## bare Cu(100), ordered monolayer of the phosphonic acid C6H2F5O3P (R-PO(OH)2 → RPO3H* + ½ H2, R = pentafluorophenyl), 3.94 molecules per nm², 2 per cell
optB88-vdW on rev-vdW-DF2 geometries results
remark: this kind of calculation missed its lab check; such changes were mostly too negative; noisy by about 0.05 eV
change in work function after coating (Δφ): -0.03 eV

## the gas-phase dissociative electron attachment e⁻ + Pt(MeCp)Me2(NH2) → PtMe2(NH2)⁻ + MeCp
r²SCAN-D4//ωB97X-D3(BJ) results
remark: not checked against measurements
Eth (thermochemical, 0 K): 0.53 eV

## bare amorphous InGaZnO4, etch step CHF3(g) → CHF2 (on 1 O) + F (on 1 Ga), with the surface's O-Ga parted (CHF3 breaking its C-F bond), 1.16 nm² cell
HSE06-D3(BJ)//r²SCAN+rVV10 results
remark: not checked against measurements; one patch of a glass that a learned potential made
adsorption energy E_ads prior to reaction, with negative values for exothermic adsorption: -0.62 eV
reaction energy from the separated reactants to the product: -1.86 eV

## amorphous 2:1:2 indium-gallium-zinc oxide, O atom (bonded to 2 In and 1 Zn; 2.61 Å from the defect) at interstitial H (charge -1; as H on metal; nearest metals Zn at 1.6 Å, In at 2.1 Å, In at 2.6 Å, In at 3.0 Å and In at 3.4 Å)
r²SCAN results
remark: not checked against measurements; a learned potential made the glass; usually not the lowest form at this charge; without the cell's charged background, about 0.2 eV higher per unit of positive charge; with the core hole its sign may differ
initial-state O 1s binding energy relative to the average for oxygen in the defect-free film: -0.57 eV
O 1s BE shift (initial state only, same atom, defective minus pristine): -0.22 eV

## amorphous 2:3:1 indium-gallium-zinc oxide, Ga atom (bonded to 4 O; 3.32 Å from the defect) at an O vacancy (charge +2; the missing O was bonded to 1 In, 2 Ga and 1 Zn; nearest metals Zn at 2.2 Å, Ga at 2.3 Å, Ga at 2.3 Å, In at 2.5 Å and Ga at 3.3 Å)
LAK on r²SCAN geometries results
remark: such values missed their lab check; a learned potential made the glass; includes a lasting rearrangement of the glass; the sign means little, as η is near 1
nuclear quadrupole coupling constant C_Q of ⁷¹Ga: -15.4 MHz

## parallel bilayer of GaSe-type AlSe on PtSe2 sliding from AbC AbbA to AbC BccB stacking, stacking listed bottom to top, anions in uppercase, layers strained to a common in-plane lattice constant
LDA results
remark: not checked against measurements; the LDA lacks long-range dispersion
interlayer binding energy (in AbC AbbA stacking): 10.35 meV/Å²

## InP [P63mc], cleavage on the (10-10) plane, wurtzite structure, cut between atomic planes 2.41 Å apart, with In and P outermost on both sides
r²SCAN results
unrelaxed separation energy at an opening displacement of 0.15 Å: 0.063 J/m2
unrelaxed separation energy at an opening displacement of 0.3 Å: 0.212 J/m2
unrelaxed separation energy at an opening displacement of 0.45 Å: 0.404 J/m2
unrelaxed separation energy at an opening displacement of 0.6 Å: 0.610 J/m2
unrelaxed separation energy at an opening displacement of 0.8 Å: 0.878 J/m2
unrelaxed separation energy at an opening displacement of 1.05 Å: 1.175 J/m2

## a single Ni adatom at a close-packed step of Nb(110)
transition-state theory on RPBE with PBEsol's prefactor results
remark: the same calculation in r2SCAN+rVV10 missed its lab check on barriers; the slab's magnetism may be an artefact; the prefactor is assumed, and may be tenfold off
step-edge exchange rate per path for adatom descent at 25 °C: 62 s⁻¹
step-edge exchange rate per path for adatom descent at 100 °C: 7800 s⁻¹
step-edge exchange rate per path for adatom descent at 250 °C: 1.9e+06 s⁻¹
step-edge exchange rate per path for adatom descent at 400 °C: 4.1e+07 s⁻¹

## amorphous Si3N4 with 4.3 NH2 and 4.3 NH per nm², etch step (*N)3Si(NH2) + HF(g) + HF(g) → (*N)3SiF + HF(g) + NH3(g) (HF replacing NH2, with a second HF as the proton's relay), one Si at the site coordinated before the step to N at 1.73, 1.73, 1.79 and 1.79 Å, 1.16 nm² simulation cell
ωB97M-V//r²SCAN+rVV10 results
remark: not checked against measurements; a proton is already shared or passed in the adsorbed state; one patch of a glass that a learned potential made; one site of one small amorphous model; the surface is metastable, as it has a lower form
E_ads of both molecules together before reaction (negative if bound): -1.63 eV

## As dangling bond (back-bonded to two Ga and one Al) near the Al2O3/As-terminated GaAs(001) interface, 1.0 Å into the GaAs from interface 2, the lower As-terminated (001) face of GaAs against Al2O3, total charge 0, reaction: As-H + HF → As-F + H2
RPBE results
remark: one path at one site in one model; an end point may not be fully relaxed; not checked against measurements
reaction energy from isolated reactants to isolated products: -0.13 eV

## gaseous MoClI, name: chloroiodomolybdenum
G0W0@ωB97X-D3(BJ)//ωB97X-D3(BJ) results
remark: not checked against measurements
vertical ionization energy from occupied level 1 (counted from the HOMO, degenerate levels as one): 8.5 eV
vertical ionization energy from occupied level 2 (counted from the HOMO, degenerate levels as one): 8.9 eV
vertical ionization energy from occupied level 3 (counted from the HOMO, degenerate levels as one): 9.5 eV
vertical ionization energy from occupied level 4 (counted from the HOMO, degenerate levels as one): 9.6 eV
vertical ionization energy from occupied level 5 (counted from the HOMO, degenerate levels as one): 10.0 eV
vertical ionization energy from occupied level 6 (counted from the HOMO, degenerate levels as one): 10.5 eV

## amorphous 1:4:1 indium-gallium-zinc oxide, O atom (bonded to 3 Ga; to 3 Ga and 1 Zn without the defect; 2.56 Å from the defect) at an O vacancy holding one H (charge -1; as H on metal; the missing O was bonded to 1 In, 1 Ga and 1 Zn; nearest metals Ga at 1.7 Å, In at 2.0 Å, Zn at 2.2 Å, Ga at 3.2 Å and Ga at 3.7 Å)
r²SCAN results
remark: such values missed their lab check; a learned potential made the glass; metals trap two of the electrons, and in HSE06 such forms are almost never as stable as charge +1
¹⁷O quadrupole coupling constant (C_Q): 4.22 MHz
asymmetry ηQ of the quadrupole coupling tensor: 0.72

## nitrogen substituting for oxygen near the interface of amorphous Al2O3 on amorphous In3GaZn2O8, 2.4 Å into the amorphous In3GaZn2O8 from interface 1, at a site bonded to 2 Ga + 1 Zn, Fermi level at the VBM of amorphous In3GaZn2O8, against N2 molecules and O2 molecules
HSE06 results
remark: one site in one model; includes a wider rearrangement of the stack; not checked against measurements
ΔHf (q = +4): -2.75 eV
ΔHf (q = +2): 0.97 eV

## Al(CH3O)Cl* → Al(CH3O)* + Cl* on D0₂₃-ZrAl3(110), Al-terminated
rev-vdW-DF2 results
breaking Al-Cl bond distance at the TS: 3.34 angstrom
ν‡ (magnitude of the imaginary frequency, fixed slab): 47 cm⁻¹
net adsorbate charge at the transition state from Bader analysis: -1.34 e
ZPE correction to the forward barrier: -0.02 eV

## O2 on Ir(111) in the presence of preadsorbed Cp (1.2 × 10¹⁴ cm⁻²), lateral cell area: 1.61 nm²
r²SCAN+rVV10//rev-vdW-DF2 results
remark: the same calculation in rev-vdW-DF2 missed its lab check on clean surfaces
surface binding energy of the adsorbate, Eb (negative if bound): -1.58 eV

## 4H-carborundum, phosphorus on the carbon site paired with phosphorus on the silicon site, 4H polytype, charge +1, spin 1/2, on the hexagonal site of C and the quasi-cubic site of Si, about Cs symmetry, nucleus: P with 3 Si at 2.15 to 2.17 Å and 1 P at 2.20 Å, part of the defect, 2.2 Å from the atom with the most spin
HSE06 results
remark: this charge is never the stable one
spin-up minus spin-down electron count in the atom's Voronoi cell: 0.085 electrons
spin-up minus spin-down s occupation in the atom's PAW sphere: 0.017 electrons
p-orbital spin population in the atom's PAW sphere: 0.035 electrons
Nd↑ − Nd↓ in the atom's PAW sphere: 0.004 electrons

## the gas-phase protolysis Sn(OH)2Cl2 + H2O → Sn(OH)3Cl + HCl
PBE0-D3(BJ)//ωB97X-D3(BJ) results
remark: the same calculation in ωB97M-V missed its lab check on activation energies; the saddle lies below the separated products
H(TS) − H(separated reactants) at 298 K on the singlet (S = 0) surface: 31.4 kJ mol⁻¹

## (-111) surface of HfF4, reaction Hf* + F* + H(Me2amd)(g) → Hf(Me2amd)* + HF(g) (Me2amd = N,N'-dimethylacetamidinate) at a top Hf atom (originally bonded to 6 F), A = 1.78 nm² per surface cell
rev-vdW-DF2//r²SCAN+rVV10 results
remark: not checked against measurements
reaction energy of ligand uptake: -0.45 eV

## cubic Sc2O3 [Ia-3], interstitial H, net spin 1 μB at charge 0 and 0 μB at charge -1
HISS results
remark: one charge is never the lowest (negative U); such values missed their lab check
lattice relaxation energy in charge state 0, starting from the relaxed structure of charge state -1: 1.68 eV
Huang-Rhys parameter for charge state 0, from the relaxed geometry of charge state -1: 35
ħω_eff, charge state q = 0, along the 0/-1 configuration coordinate: 45 meV
lattice relaxation energy in charge state -1, starting from the relaxed structure of charge state 0: 1.81 eV
Huang-Rhys parameter for charge state -1, from the relaxed geometry of charge state 0: 36
ħω_eff, charge state q = -1, along the 0/-1 configuration coordinate: 47 meV

## OsAl [Pm-3m], zinc on the osmium site, rich limits from the elemental reference phases or the onset of spontaneous vacancy formation, neglecting secondary compound phases
r²SCAN results
remark: not checked against measurements
solution energy of Zn under Os-rich conditions, relative to bulk Zn: 0.31 eV
solution energy of Zn under Al-rich conditions, relative to bulk Zn: -0.58 eV

## α-cristobalite SiO2(101) with 4.9 single silanols per nm², band of the Si-O stretch of O bonded to La and Si (the lower in wavenumber of 2 such; one mode per cell) at the reacting site before the step La-O-H* + HfCl4 → La-O-HfCl3* + HCl (earlier: LaCp3 binds at O-H and loses Cp as CpH, then H2O replaces the grafted group's Cp with OH, releasing CpH (twice)), 1.6 nm² cell
r²SCAN+rVV10 results
remark: other bonds also changed, which the equation doesn't show
mean bond length ⟨r⟩ of the stretching bonds: 1.578 angstrom
axial component of the bond's Cartesian interatomic force constant: 33.5 eV/Å²

## interstitial H in amorphous In-Ga-Sn-Zn oxide (In:Ga:Sn:Zn = 2:1:1:2)
HSE06 (relaxed in HSE06) results
remark: a learned potential made the glass; not checked against measurements; the RPA puts such levels lower in energy
standard deviation over sites of the (+1/-1) transition level (only hydride configurations counted for charge -1): 0.15 eV

## H-terminated GaP(001)-(2×2), reaction Zn(C2H5)2(g) + H* → ZnC2H5* + C2H6(g) (exchange with a surface group; the molecule's C atom bonds to the surface group's H atom, and the rest of the molecule stays on the surface) at a surface P atom, one H per dimer, 1.18 nm² cell
transition-state theory on r²SCAN+rVV10 results
remark: not checked against measurements
log10 of the barrier-crossing rate in s⁻¹ per vacant site from the gas phase at 400 °C and 1 Torr: 0.8
log10 of the barrier-crossing rate in s⁻¹ per vacant site from the gas phase at 550 °C and 1 Torr: 1.0
log10 of the barrier-crossing rate in s⁻¹ per vacant site from the gas phase at 700 °C and 1 Torr: 1.3
log10 of the rate constant (s⁻¹) for reaction from the adsorbed state at 400 °C: 7.2
log10 of the rate constant (s⁻¹) for reaction from the adsorbed state at 550 °C: 8.3
log10 of the rate constant (s⁻¹) for reaction from the adsorbed state at 700 °C: 9.0

## reactant complex of the gas-phase ligand exchange Cu(P(CH3)3)(acac) + Si2H6 → CuH(P(CH3)3) + CH3C(O)CHC(CH3)OSiH2SiH3, singlet; acac: acetylacetonate
ωB97X-D3(BJ) results
ΔS with respect to the free reactants at 298 K and 1 bar: -167.7 J/(mol K)
sum of Hirshfeld atomic charges Σq over the fragment from reactant 1: 0.12 e

## amorphous 2:1:3 indium-gallium-zinc oxide, O atom (bonded to 1 In and 2 Zn; 3.13 Å from the defect) at interstitial H (charge +1; as a hydroxyl; nearest metals In at 2.5 Å, Zn at 2.6 Å, In at 2.6 Å, Zn at 2.7 Å and Zn at 2.8 Å)
HSE06 on r²SCAN geometries results
remark: such values missed their lab check; a learned potential made the glass
¹⁷O quadrupole coupling constant (C_Q): 4.19 MHz

## Ga on Al's site near the interface of Al2O3 on Al0.25Ga0.75N(0001), 0.9 Å into the amorphous Al2O3 from interface 2, the N face, (000-1), of Al0.25Ga0.75N against Al2O3, at a site bonded to 1 N + 3 O
r²SCAN results
remark: one site in one model; one charge is only metastable; the glass itself may hold the carrier; the same calculation in HSE06 missed its lab check
defect transition level (+1/0) above EV of Al0.25Ga0.75N: -0.88 eV

## gaseous TiCl3(StBu), name: (tert-butanethiolato)trichlorotitanium
G0W0@ωB97X-D3(BJ)//ωB97X-D3(BJ) results
remark: not checked against measurements
vertical ionization energy from occupied level 13 (counted from the HOMO, degenerate levels as one): 14.4 eV
vertical ionization energy from occupied level 14 (counted from the HOMO, degenerate levels as one): 15.8 eV
vertical ionization energy from occupied level 15 (counted from the HOMO, degenerate levels as one): 18.3 eV
vertical ionization energy from occupied level 16 (counted from the HOMO, degenerate levels as one): 22.1 eV
vertical ionization energy from occupied level 17 (counted from the HOMO, degenerate levels as one): 22.7 eV
vertical ionization energy from occupied level 18 (counted from the HOMO, degenerate levels as one): 22.8 eV

## CHF3 adsorbed on hydroxylated β-Ga2O3(010), with 5.8 terminal OH and 5.8 bridging OH per nm², coverage 0.73 per nm², intact
HSE06-D3//r²SCAN+rVV10 results
remark: not checked against measurements
adsorption energy, negative when adsorption is favourable: -0.42 eV

## a-GaZnO (Ga:Zn = 2:1), O atom (bonded to 2 Ga and 1 Zn; 3.27 Å from the defect) at an O vacancy (charge 0; the missing O was bonded to 2 Ga and 1 Zn; nearest metals Ga at 1.6 Å, Zn at 1.8 Å, Ga at 2.3 Å, Ga at 2.5 Å and Zn at 3.4 Å)
LAK on r²SCAN geometries results
remark: such values missed their lab check; a learned potential made the glass
¹⁷O quadrupole coupling constant (C_Q): 4.47 MHz

## In2O3 (amorphous), O atom (bonded to 4 In; 2.66 Å from the defect) at interstitial H (charge -1; as H on metal; nearest metals In at 1.9 Å, In at 2.1 Å, In at 2.9 Å, In at 3.3 Å and In at 3.4 Å)
HSE06 on r²SCAN geometries results
remark: such values missed their lab check; a learned potential made the glass; usually not the lowest form at this charge
¹⁷O quadrupole coupling constant (C_Q): 2.15 MHz

## a-InZnO (In:Zn = 1:5), O atom (bonded to 4 Zn at 1.89 to 2.18 Å), pristine structure from quench run 4
r²SCAN with semicore states results
remark: such values missed their lab check; a learned potential made the glass
¹⁷O quadrupole coupling constant (C_Q): -2.14 MHz

## diamond cubic elemental silicon [Fd-3m], bismuth on a lattice site paired with a carbon interstitial defect, spin state with total moment 0 μB for defect charge +1 and 1 μB for defect charge 0, metastable form of the defect at charge 0
HISS results
remark: other motions may carry the capture; such barriers missed their lab check, and real ones can be far lower
Eb (Marcus), electron capture, q = +1: 0.30 eV